Calculated properties

compound	system	theory	remark	Hf 4f7/2 XPS peak position on a binding-energy scale zeroed at the adsorbate-free surface's vacuum level and calibrated with one measured line [eV]
hydroxylated monoclinic HfO2(-111), with 2.3 terminal OH and 2.3 bridging OH per nm²	surface Hf atom (bonded to 7 O; 1.8 Å below the adsorbate-free surface's top heavy atom) beside reacted EtCOOH (split into C3H5O2 (on Hf) and H (on O)), coverage 0.76 per nm²	PBEsol ΔSCF on r²SCAN+rVV10 geometries	its lab check passed, but had no case like this; its calibration, in a metal, may not carry over; other products may be lower; less sure for a transition metal in a compound	21.13